DFT results

Calculations on CsCd₄Bi₃ [#123] with optB86b-vdW (remark: doubtful) yield an electronic DOS in a window of about ±0.2 eV centered on the Fermi energy of 0.172 states/eV per atom.
Calculations on LiMn2Rh3 [P4/mmm] with DFT (PBEsol) yield an electronic DOS in a window of about ±0.2 eV centered on the Fermi energy of 0.849 states/eV per atom, a spin polarization near the Fermi level of 68.11 % and a largest local magnetic moment (spin contribution) of 3.057 Bohr magnetons.
Calculations on TiMnCo6 [P4/mmm] with DFT-LDA yield an electronic DOS in a window of about ±0.2 eV centered on the Fermi energy of 1.153 states/eV per atom, a spin polarization near the Fermi level of 21.18 % and a largest local magnetic moment (spin contribution) of 1.184 Bohr magnetons.
Calculations on Pt₂In [#194] ((0001) plane strained biaxially by +2%) with DFT-LDA yield an electronic DOS in a window of about ±0.2 eV centered on the Fermi energy of 0.394 states/eV per atom.